DFT results

According to TASK, interstitial O near the interface of ZrO2/SiO2 on Si(001) (2.3 Å into the amorphous SiO2 from interface 3, the second interface of SiO2 with ZrO2, bonded to 1 O + 1 Si at charge 0) (remark: one site in one model; shallow levels aren't counted) has a thermodynamically stable charge state across the entire band gap of Si of 0.00 e.
According to r2SCAN, a Zn atom (bonded to 4 O; to 5 O without the defect; 2.57 Å from the defect) at an O vacancy with one H 3.1 Å away (charge -1; as H on metal; the missing O was bonded to 1 Ga and 2 Zn; the metals nearest to the vacant site are Zn at 1.6 Å, Ga at 1.6 Å, Zn at 2.2 Å, Zn at 2.6 Å and In at 3.3 Å) in amorphous phase of In-Ga-Zn-O with 2:1:1 cation stoichiometry (remark: not checked against measurements; a learned potential made the glass; the structure isn't a minimum in HSE06; it may ionize in a larger cell; metals trap two of the electrons, and in HSE06 such forms are almost never as stable as charge +1; without the cell's charged background, about 0.2 eV higher per unit of positive charge; with the core hole its sign may differ) has an initial-state ΔBE(Zn 1s) vs. the Zn mean in the defect-free film of 0.18 eV and an initial-state chemical shift of the Zn 1s XPS binding energy from the same atom's defect-free value of 0.15 eV.
According to HSE06 on r²SCAN geometries, an O atom (neighbours Ga at 1.84 Å (which has 4 O), Ga at 1.96 Å (4 O), Ga at 2.08 Å (6 O); 2.44 Å from the defect) at interstitial H (charge -1; as H on metal; nearest metals Ga at 1.6 Å, Ga at 1.9 Å, Ga at 2.9 Å, Ga at 3.0 Å and Ga at 3.4 Å) in a-Ga₂O₃ (remark: such values missed their lab check; a learned potential made the glass; usually not the lowest form at this charge; includes a lasting rearrangement of the glass; the sign means little, as η is near 1) has a NQCC C_Q for ¹⁷O of 4.32 MHz and an asymmetry parameter η of the electric field gradient tensor of 0.88.
According to HSE06 on r²SCAN geometries, an In atom (bonded to 4 O and 1 H; to 6 O without the defect; 2.04 Å from the defect) at an O vacancy holding one H (charge +1; as H on metal; the missing O was bonded to 4 In; nearest metals In at 2.1 Å, In at 2.3 Å, In at 2.3 Å, In at 2.5 Å and In at 3.1 Å) in amorphous phase of In-Ga-Zn-O with 3:1:1 cation stoichiometry (remark: such values missed their lab check, which had only other elements; a learned potential made the glass) has an indium-115 quadrupolar coupling C_Q of -167 MHz.